First-principles data

Compound & Space group & System & Functional & Remark & Result \\
\hline
ErFe₂Si₂ & #139 & +2% biaxial strain in the (001) plane & r²SCAN & doubtful & DOS within ~0.2 eV of E_F 0.839 states/eV per atom; strain-induced change in total energy 6.276 meV per atom; avg. in-plane stress (+ = tension) 4.526 GPa \\
TaNb₂Mn & #71 & - & r²SCAN+rVV10 & - & DOS within ~0.2 eV of E_F 0.567 states/eV per atom; average v_F 5.358 10⁵ m/s \\
Sn₂PbSi & #160 & on the lattice of Sn2GeSi & r²SCAN & - & DOS within ~0.2 eV of E_F 0.179 states/eV per atom \\
TiMoGeSi₃ & #5 & - & r²SCAN & - & DOS within ~0.2 eV of E_F 0.346 states/eV per atom; isotropically averaged Drude plasma energy 3.166 eV; mean ρ_0 × λ over crystal directions 22.43 10⁻¹⁶ Ω m² \\